Crystal & Symmetry & Method & Computed E$_{gap}$ [eV] & lab value \\
\hline
MgTa$_{7}$O$_{12}$ & R3, rhombohedral & GGA-PBEsol & 0.00 & - \\
ringwoodite (magnesium orthosilicate) & - & HSE & 6.99 & Mg2SiO4 (forsterite, Pnma): band gap 8.4 eV (single crystal) \\
rhombohedral alite (tricalcium silicate) & - & DD-RSH-CAM & 6.67 & - \\
TaBe3 & R-3m & r²SCAN & 0.00 & - \\